Calculated properties

Compound & Case & Theory & Remark & net QTAIM charge on the adsorbate [e] & Work function change upon adsorption, ΔΦ [eV] & Wavenumber of the stiffest harmonic adsorbate mode [cm⁻¹] \\
\hline
single N atom adsorbed on Rh(111) with 1.3 preadsorbed hexafluoroacetylacetonate ligands per nm² & 1.57 nm² cell, hfac: hexafluoroacetylacetonate & rev-vdW-DF2 & - & -0.67 & 0.02 & 525 \\
HCO on Ru(0001) precovered with C6H10 (2,3-dimethylbutadiene) at 1.3 per nm² & 1.59 nm² cell, dmbd: 2,3-dimethylbutadiene & rev-vdW-DF2 & an adsorbed state may be short-lived & -0.64 & 0.02 & 2859 \\
CHOH on (CH$_3$)$_3$CN-precovered Mo(110) (1.7 (CH$_3$)$_3$CN/nm²) & 1.75 nm² cell & rev-vdW-DF2 & - & -0.79 & -0.09 & 3474 \\
Ir(CH2CHCHCH2)Cp adsorbed on Ir(111) precovered with 7.4 O per nm² & 1.61 nm² cell & rev-vdW-DF2 & - & 0.55 & -1.83 & 3163 \\